We ran PET-OMAD-S (machine-learned potential) on ordered Ga0.5Al0.5P (P3m1) (remark: without LO-TO splitting) and found that its top zone-centre optical mode is 430 1/cm. We ran PET-OMAD-S (machine-learned potential) on HfTaN2 (P-6m2) (remark: without LO-TO splitting) and found that its top zone-centre optical mode is 648 1/cm.